Calculated properties

compound	space group	case	method	remark	E_surf [J/m^2]
Y3GaN	Pm-3m	(210) face	r2SCAN	-	1.46
MgCd4Te5	I-4m2	(100) face	r2SCAN	-	0.29
chalcopyrite silver indium sulfide	I-42d	(101) face	r2SCAN	-	0.43
PrIn2Sn	P4/mmm	(101) face	r2SCAN	-	0.76
Cu3BSe4	I-42m	(111) surface	r2SCAN	-	0.48
CaLa2S4	I-42d	(213) surface	r2SCAN	-	0.75
CdAlSbTe	Pca2_1	(010) face	r²SCAN+rVV10	-	0.32
Sc4TlAl	P-6m2	(21-30) surface	r2SCAN	-	1.33
Ag2HgGeTe2S2	Fmm2	(110) surface	r²SCAN+rVV10	-	0.39
Li4Mn3OF11	P1	(01-1) face	r²SCAN+U	-	0.39
Co5Ga3	Cmmm	(110) surface	r2SCAN	-	1.91
Ce5Sn3	I4/mcm	(112) surface	r²SCAN+rVV10	-	1.09
Mg2InSbN4	Pc	(001) face	r²SCAN+rVV10	may be polar	2.12
Cr2NbO8	C2/m	(10-1) face	r²SCAN+rVV10	perhaps lowered by a distortion	0.44
Co3Al2Si	P-3m1	(10-13) surface	r2SCAN	-	2.24
Ga3GeCN3	Pm	(010) face	r2SCAN	may be polar	2.26